First-principles data

compound	symmetry	functional	result
Cd2Cs3GeBr9	P-3m1, trigonal	r2SCAN + spin-orbit coupling	valence-band spin-splitting energy 0.00 meV; valence-band linear Rashba/Dresselhaus spin-splitting coefficient 0.00 eV Å; conduction-band spin splitting 0.00 meV; spin-splitting coefficient α for conduction electrons 0.00 eV Å
Ag5Ca3F12	P-62m, hexagonal	r2SCAN	silver 4d density of states at the Fermi energy per eV per silver atom 0.62; calcium 3d density of states at the Fermi energy per eV per calcium atom 0.003; fluorine 2p density of states at the Fermi energy per eV per fluorine atom 0.098